{"compound": "Mo2 Ti3 Zn1", "space_group": "Cmmm", "method": "r²SCAN", "real part of the dielectric function at 633 nm": 3.8, "imaginary permittivity ε″ at 633 nm": 26}
{"compound": "La1 N6 Zr4", "space_group": "Cmcm", "method": "r²SCAN", "real part of the dielectric function at 633 nm": 5.8, "imaginary permittivity ε″ at 633 nm": 0.93}
{"compound": "Ir3 Zn1", "space_group": "C2/m", "method": "r²SCAN", "real part of the dielectric function at 633 nm": -10, "imaginary permittivity ε″ at 633 nm": 36}
{"compound": "Ga1 Pt3 Sr4", "space_group": "Pmm2", "method": "r²SCAN", "real part of the dielectric function at 633 nm": 1.9, "imaginary permittivity ε″ at 633 nm": 13}
{"compound": "Y3ZnGa3Ge2", "space_group": "P-62m", "method": "r²SCAN", "real part of the dielectric function at 633 nm": 4.8, "imaginary permittivity ε″ at 633 nm": 24}
{"compound": "Mg5 Zn2", "space_group": "C2/c", "method": "r²SCAN", "real part of the dielectric function at 633 nm": -29, "imaginary permittivity ε″ at 633 nm": 20}
{"compound": "Ni3PtGa3Al", "space_group": "R3", "method": "r²SCAN", "real part of the dielectric function at 633 nm": 6.2, "imaginary permittivity ε″ at 633 nm": 21}
{"compound": "Cu2 Mg2 Pd3", "space_group": "C2/m", "method": "r²SCAN", "real part of the dielectric function at 633 nm": -7.0, "imaginary permittivity ε″ at 633 nm": 12}